Calculated properties

* Cs$_{4}$Ca$_{2}$MgZnAs$_{4}$ (I$\bar{4}$2m): r2SCAN meta-GGA (remark: doubtful) hole effective mass m$_{h}$* harmonically averaged over directions 1.083 m_0
* Mg3Se2Te (Imm2): DFT (PBEsol) hole effective mass m$_{h}$* harmonically averaged over directions 0.726 m_0, G$_{H}$ 13.81 GPa, E$_{VRH}$ 37.46 GPa, Poisson's ratio (Hill) 0.356, longitudinal sound velocity v$_{l}$ (polycrystalline) 4.199 km/s
* ZnHgSe$_{2}$ (Cmmm): r2SCAN meta-GGA hole effective mass m$_{h}$* harmonically averaged over directions 0.133 m_0, maximum phonon frequency at Γ (simulation cell) 212.4 1/cm, energy relative to the composition-weighted average of HgSe and ZnSe in their P42/mnm forms 15.52 meV per atom
* K4NiP2S8 (P-1): r2SCAN meta-GGA (remark: doubtful) hole effective mass m$_{h}$* harmonically averaged over directions 5.362 m_0
* K$_{4}$AuCl$_{3}$ (Pm$\bar{3}$m): DFT-LDA (remark: doubtful) hole effective mass m$_{h}$* harmonically averaged over directions 5.187 m_0
* CsInO$_{2}$ (R3m): r2SCAN meta-GGA (remark: doubtful) hole effective mass m$_{h}$* harmonically averaged over directions 1.003 m_0
* ZrPbO4 (I-4m2): DFT (PBEsol) (remark: doubtful) hole effective mass m$_{h}$* harmonically averaged over directions 3.585 m_0
* orthorhombic Sr₂OIBr (Ima2): r²SCAN+D3(BJ) (remark: doubtful) hole effective mass m$_{h}$* harmonically averaged over directions 1.372 m_0
* Ca$_{2}$ZrTiO$_{6}$ (C2/m): r²SCAN+D3(BJ)-ATM (remark: doubtful) hole effective mass m$_{h}$* harmonically averaged over directions 2.131 m_0
* Ca$_{2}$AlNbO$_{6}$ (Fm$\bar{3}$m): TM hole effective mass m$_{h}$* harmonically averaged over directions 1.146 m_0
* Sr$_{2}$Ca$_{2}$Cd$_{2}$P$_{2}$BiSb (Cm): DFT (PBEsol) hole effective mass m$_{h}$* harmonically averaged over directions 0.255 m_0, G$_{H}$ 24.94 GPa, E$_{VRH}$ 62.31 GPa, Poisson's ratio (Hill) 0.249, longitudinal sound velocity v$_{l}$ (polycrystalline) 3.782 km/s
* Pb2SeS (C2/m): GAM (remark: doubtful) hole effective mass m$_{h}$* harmonically averaged over directions 0.203 m_0